DFT results

* ZrTaCu2 in P-6m2: EAM (force field) (remark: doubtful: it relaxed to a cell whose proportions differ from the given one's by over 8%) lowest optical phonon at the zone centre (negative if imaginary) 53.75 cm⁻¹
* face-centered cubic silver, +1.5% shear deformation between [110] and [001]: EAM (force field) energy relative to the unstrained cell 0.682 meV/atom, shear stress 0.852 GPa